{"compound": "(0001)-oriented β-Si3N4 with surface concentrations of 6.0 × 10¹⁴ NH2/cm² and 6.0 × 10¹⁴ NH/cm²", "system": "surface N atom (bonded to 2 Si, and to Al of the adsorbate; 1.5 Å below the adsorbate-free surface's top heavy atom) beside the adsorbed product of the step N-AlMeCl* + NH3 → N-AlCl(NH2)* + CH4 (earlier: AlMe2Cl monomer binds at N-H and loses Me as CH4), 0.67 nm⁻² coverage", "method": "PBEsol ΔSCF on r2SCAN+rVV10 geometries", "remark": "its lab check passed, but had no case like this; the product may have lower forms", "N 1s core-electron binding energy (CEBE) from the adsorbate-free substrate's vacuum level on a scale anchored to one measured line [eV]": 400.09, "N 1s core-level shift with respect to the substrate line [eV]": -0.46}